Bi-IV, +0.8% biaxial strain in the (001) plane
functional: PBEsol
density of states within about 0.2 eV of the Fermi level: 0.539 states/eV per atom
energy relative to the unstrained cell: 0.788 meV/atom
mean in-plane stress, positive in tension: 0.669 GPa

Ba2CaTi3O9 (space group Cmmm)
functional: HSE06+D3(BJ)-ATM
theoretical smallest direct gap: 3.410 eV